DFT results

Formula, Case, Method, Remark, out-of-plane IR intensity per cell [km/mol]
"SiO2(101) (α-cristobalite, 4.9 single silanols/nm²)", "band of the skeletal bend at Si bonded to two C, N and O (mixed with the Si-N stretch of N bonded to two C and Si; skeletal bend at N bonded to two C and Si; one mode per cell) at the reacting site after the step O-H* + SiMe3(NC4H8) → O-SiMe2(NC4H8)* + CH4, 1.6 nm² cell", rev-vdW-DF2, "not checked against measurements; the product may have lower forms; less sure, as it couples to atoms that were held", 15